| Crystal | Case | Functional | Remark | Result |
|---|---|---|---|---|
| amorphous Si3N4 with 4.3 NH2 and 4.3 NH per nm² | reaction BuNH2 → C4H11N* (in which the surface's N-Si bond parts; BuNH2 = butylamine), 1.16 nm² cell, gas at 10 Pa | transition-state theory on ωB97M-V//r²SCAN+rVV10 | r2SCAN+rVV10 missed its lab check on sticking probabilities; its edge-sharing tetrahedra may be unusually reactive; one patch of a glass that a learned potential made; the slab has a lower form | Arrhenius parameter Ea for the rate constant from the adsorbed state at 250 °C 1.01 eV; common logarithm of the forward reaction rate coefficient (per second, from the adsorbed state) at 250 °C 3.4; log10 of the forward rate per site in s⁻¹ at 250 °C, ignoring the reverse reaction -3.1 |
| methylated amorphous SiO₂ with 2.8 Si-CH₃/nm² and 1.4 OH/nm² (model of SiOCH) | reaction C4H12NSi* + H2 → C4H13NSi + H* at a full inhibitor layer of bis(dimethylamino)dimethylsilane (bound by SiMe2(NMe2)2 + H* → SiC4H12N* + C2H7N; 0.7 per nm²), A = 1.45 nm², P = 10 Pa | transition-state theory on HSE06-D3(BJ)//r²SCAN+rVV10 | r2SCAN+rVV10 missed its lab check on layers' densities and losses; one patch of a glass that a learned potential made; the slab may have a lower form | Arrhenius parameter Ea for the rate constant from the adsorbed state at 250 °C 2.58 eV; common logarithm of the forward reaction rate coefficient (per second, from the adsorbed state) at 250 °C -15.2; log10 of the rate constant of the reverse reaction in s⁻¹ at 250 °C -2.6; Ea for desorption of the gaseous product (Arrhenius, 250 °C) 0.56 eV; log10(k_des/s⁻¹) of the gaseous product at 250 °C 11.8; log10 of the probability of reaction per gas-surface collision at 250 °C -27.8 |